pyrochlore Nd2Zr2O7: theory against experiment

Density: calculated: DFT-PBEsol 6.504 g/cm³; r2SCAN+rVV10 6.35 g/cm³; DFT-r2SCAN 6.3 g/cm³ | measured: 6.34 g/cm³; 6270 kg/m³, or 6.27 g/cm³